First-principles data

crystal	symmetry	case	functional	remark	result
trirutile-type Ta2NiO6	-	P(Ni), substituted fraction x = 1/4	HSE06	doubtful: it includes the strain energy of another functional's geometry	substitution energy 3.24 eV
TaV5C6	C2/m	(010) surface, 4.4 Å film	MS1	doubtful: it includes the strain energy of another functional's geometry	surface energy 3.27 J/m²